Computed values

According to r²SCAN+SOC, L12 FePt3 [Pm-3m, no. 221] (remark: not the ground state) has a density of states within about 0.2 eV of the Fermi level of 0.760 states/eV per atom, a largest spin moment on one atom of 3.498 μB and a largest orbital moment on one atom, in size of 0.073 μB. Experimentally, FePt3 (Pm-3m) has an ordered moment of 3.3 μB (Cu3Au type, for Fe, 0 K, saturation moment).

According to HSE06 hybrid DFT, NaCl-type lanthanum monoxide (ε_biax = +3% in the (001) plane) has a density of states within about 0.2 eV of the Fermi level of 0.427 states/eV per atom and a mean Fermi velocity of 8.553 10⁵ m/s.

At the optB88-vdW level, GeSr2Zn3 [R-3m, no. 166] shows a computed band gap of 0.00 eV.

According to r2SCAN meta-GGA, Rb2TeO4 (rubidium tellurate) [I-42m, no. 121] has a lattice constant a of 6.687 Å, a lattice constant c of 9.251 Å, a density of 2.911 g/cm³ and a mean distance to the nearest neighbour of 2.109 Å.

According to r2SCAN meta-GGA, CScY [P2/m, no. 10] (+1.6% axial strain in the [010] direction) has a lowest optical phonon at the zone centre (negative if imaginary) of 122.0 cm⁻¹.

According to HSE06+D3, BiSI [P3m1] has a density of 6.098 g/cm³, a mean distance to the nearest neighbour of 2.892 Å, a lattice constant a of 4.140 Å, a lattice constant c of 6.750 Å and a mean distance from the I site to its 3 nearest neighbours of 3.213 Å. Experimentally, BiSI (Pnma) has a density of 6.87 g/cm³ (298 K, X-ray).

According to PET-MAD-S 1.6 (machine-learned potential), BeSb4Si2Zn [I-4, no. 82] (remark: without LO-TO splitting) has a top optical phonon of 471 cm⁻¹.

At the DD-r²SCANH level, RbTe [Pbam] shows a computed band gap of 2.13 eV.